Simulation summary

crystal, case, method, remark, result
amorphous In-Ga-O with In:Ga = 2:1, "In atom (bonded to 6 O at 2.07 to 2.26 Å), pristine, quenched model 7", r2SCAN with semicore states, "such values missed their lab check, which had only other elements; a learned potential made the glass; the sign means little, as η is near 1", ¹¹⁵In NQCC (C_Q) 163 MHz
amorphous In-Zn-O with In:Zn = 1:2, "In atom (bonded to 6 O; 2.85 Å from the defect) at interstitial H (charge -1; as a hydroxyl; nearest metals In at 2.5 Å, In at 2.6 Å, In at 2.8 Å, In at 2.9 Å and In at 3.3 Å)", LAK on r2SCAN geometries, "such values missed their lab check, which had only other elements; a learned potential made the glass; metals trap two of the electrons, and in HSE06 such forms are almost never as stable as charge +1; includes a lasting rearrangement of the glass", ¹¹⁵In NQCC (C_Q) -146 MHz
amorphous-phase In₂O₃, "In atom (neighbours O at 2.05, 2.11, 2.16 and 2.19 Å; H at 1.88 Å; nearest metal In at 3.25 Å; 1.88 Å from the defect) at interstitial H (charge -1; as H on metal; nearest metals In at 1.9 Å, In at 2.7 Å, In at 2.9 Å, In at 3.1 Å and In at 3.2 Å)", LAK on r2SCAN geometries, "such values missed their lab check, which had only other elements; a learned potential made the glass; usually not the lowest form at this charge", ¹¹⁵In NQCC (C_Q) 188 MHz; η (EFG) 0.72
amorphous In-Ga-O with In:Ga = 1:2, "In atom (bonded to 6 O at 2.05 to 2.30 Å), pristine, quenched model 6", r2SCAN with semicore states, "such values missed their lab check, which had only other elements; a learned potential made the glass", ¹¹⁵In NQCC (C_Q) -200 MHz
amorphous indium gallium zinc oxide with an atomic ratio of In:Ga:Zn = 2:3:1, "In atom (bonded to 5 O; 3.39 Å from the defect) at interstitial H (charge -1; as H on metal; nearest metals In at 1.9 Å, In at 2.0 Å, Ga at 3.0 Å, Ga at 3.2 Å and In at 3.4 Å)", r²SCAN, "such values missed their lab check, which had only other elements; a learned potential made the glass; the structure isn't a minimum in HSE06; usually not the lowest form at this charge", ¹¹⁵In NQCC (C_Q) 211 MHz; η (EFG) 0.77
amorphous In-Ga oxide (In:Ga = 3:1), "In atom (bonded to 5 O at 2.05 to 2.21 Å), defect-free, quenched sample 5", r2SCAN with semicore states, "such values missed their lab check, which had only other elements; a learned potential made the glass", ¹¹⁵In NQCC (C_Q) 122 MHz
amorphous InGaZnO4, "In atom (bonded to 5 O; to 6 O without the defect; 2.55 Å from the defect) at an O vacancy with one H 2.4 Å away (charge -1; as H on metal; the missing O was bonded to 3 In and 1 Ga; the metals nearest to the vacant site are Ga at 1.4 Å, In at 1.9 Å, In at 2.1 Å, In at 2.5 Å and Ga at 3.4 Å)", HSE06 on r2SCAN geometries, "such values missed their lab check, which had only other elements; a learned potential made the glass; it may ionize in a larger cell; metals trap two of the electrons, and in HSE06 such forms are almost never as stable as charge +1; the sign means little, as η is near 1", ¹¹⁵In NQCC (C_Q) 167 MHz
amorphous indium gallium zinc oxide with an atomic ratio of In:Ga:Zn = 4:1:1, "In atom (bonded to 4 O and 1 H; to 6 O without the defect; 2.18 Å from the defect) at an O vacancy with one H 4.0 Å away (charge -1; as H on metal; the missing O was bonded to 4 In; the metals nearest to the vacant site are In at 1.7 Å, In at 1.9 Å, In at 2.0 Å, Zn at 3.7 Å and Ga at 3.8 Å)", r²SCAN, "such values missed their lab check, which had only other elements; a learned potential made the glass; metals trap two of the electrons, and in HSE06 such forms are almost never as stable as charge +1", ¹¹⁵In NQCC (C_Q) -259 MHz; η (EFG) 0.28